Simulation summary

Calculations on tetragonal BaCaVO$_4$ (space group #107) with GGA-PBEsol (remark: doubtful: it includes the strain energy of another functional's geometry) yield a formation enthalpy of -2.76 eV/atom.

With GGA-PBEsol, we obtain for monoclinic Fe$_3$CoB$_4$ (space group #6) a formation enthalpy of -0.45 eV/atom.

With PBE+D3(BJ), we obtain for trigonal germania (GeO$_2$) (space group #164) a formation enthalpy of -1.55 eV/atom. When GeO2 (phase not stated) is measured, the formation enthalpy is -536.8 kJ/mol (298 K).

Calculations on MgZnSSe (space group P3m1) with GGA-PBE yield a formation enthalpy of -1.01 eV/atom.